Calculated properties

With DFT-HSE06, we obtain for KNd₂NbO₆ [C2/m] (remark: 4f levels left out) a calculated band gap of 5.15 eV.
Calculations on the (100) surface of TaVO4 [I41md] with HSE06, as a correction to r²SCAN+rVV10 yield an ionisation energy by HSE06 of 7.24 eV and an electron affinity by HSE06 at the most stable face of 4.50 eV.